First-principles data

When rhombohedral LiOsF6 (R-3) is calculated with mBEEF, the magnetic moment per atom is 0.4 μB per atom.
When the (001) surface of Ti5Ni6Al (Immm) (12.0 Å film) is calculated with r²SCAN, the surface energy σ is 2.0 J/m².
When Fe substituting for V (site 1 of 3) in HfV3O8 (Pmmm) (1 in 9) is calculated with r²SCAN, the N(E) within ~0.4 eV of E_F is 0.282 states/eV per atom, the degree of spin polarisation around E_F is 89.74 %, the total spin moment m_s of the cell is 12 Bohr magnetons and the largest on-site spin moment is 3.983 Bohr magnetons.
When Ag_Ti in tetragonal Ti2In5 (P4/mbm) (1 of 8 replaced) is calculated with GGA-PBEsol, the N(E) within ~0.4 eV of E_F is 0.662 states/eV per atom.
When Fr2Ag4Cu2Te3S (Cm) is calculated with r²SCAN, the mean Te–neighbor distance (3 nearest neighbors) is 2.600 Å and the mean S–neighbor distance (3 nearest neighbors) is 2.339 Å.
We ran r²SCAN on orthorhombic YSc6Se7S (Pmm2) (dopants far apart) and found that its N(E) within ~0.4 eV of E_F is 0.433 states/eV per atom and its pair interaction energy E_int (negative values indicate attraction) is 0.244 eV.
We ran r²SCAN on Sn_Zn in hexagonal SrAu3Zn2 (P6/mmm) (1 of 12 replaced) and found that its ΔE_sub is 0.4 eV.
When Sn substituting for P (site 3 of 3) in In7NP6 (Cm) (1 in 12) is calculated with HSE, the theoretical energy separation between the highest filled and lowest empty states is 0.000 eV.
We ran GGA-PBEsol on orthorhombic BaSrAu2AsP (C222_1) (remark: doubtful: it relaxed to a cell whose proportions differ from the given one's by over 8%) and found that its theoretical electronic band gap is 0.0 eV.
When a neutral In vacancy (site 2 of 3) in In2GaN3 (P-4m2) (48-atom cell, from the pure elements) is calculated with HSE (remark: doubtful: it includes the strain energy of another functional's geometry), the defect formation energy is 6.1 eV.
We ran r²SCAN+rVV10 on Re_Zn in ecandrewsite (ZnTiO3) (1 of 8 replaced) and found that its total spin moment m_s of the cell is 1 Bohr magnetons and its largest on-site spin moment is 1.036 Bohr magnetons.
We ran r²SCAN+rVV10 on neutral V_O (site 2 of 3) in beta-Ni2P2O7 (33-atom supercell, referenced to the pure elements) (remark: not the ground state; doubtful: it includes the strain energy of another functional's geometry) and found that its defect formation energy is 4.8 eV.